DFT results

cubic Ba$_4$GeBr$_4$ (P$\bar{4}$3m, #215) by SCAN -> formation enthalpy -1.76 eV per atom
rutile (TiO$_2$), under biaxial strain of -2% in the (001) plane by GGA-PBEsol (remark: without LO-TO splitting) -> highest Γ-point phonon frequency 834 1/cm [experimental value: unstrained TiO2 (rutile, P42/mnm): highest zone-centre phonon = 826 cm⁻¹ (Raman-active B2g mode)]
TiSiO4 (P-6m2), +2% uniaxial strain along [1-100] by LDA (remark: doubtful) -> hole effective mass m$_h$* harmonically averaged over directions 1.672 mₑ
B2 PdAl (Pm$\bar{3}$m, #221) by MACE-MPA-0 (machine-learned potential) -> mean atomic volume 14.4 Å³/atom
L10 NiZn, under biaxial strain of -1.6% in the (001) plane by PET-OMAD-S (machine-learned potential) -> strain energy 2.694 meV per atom, mean biaxial stress (tension positive) -2.087 GPa
ordered GaTe$_{0.5}$Se$_{0.5}$, nanosheet, uniaxial ε = +4.5% along the shortest lattice translation by HSE -> calculated minimum vertical band gap 1.752 eV
monoclinic VP$_2$O$_7$ (P2$_1$/c, #14) by GGA-PBEsol -> calculated E$_g$ 0.00 eV
MoSSe, sheet, +2% biaxial strain in its plane by PET-OMAD-S (machine-learned potential) (remark: without LO-TO splitting) -> highest Γ-point phonon frequency 422 1/cm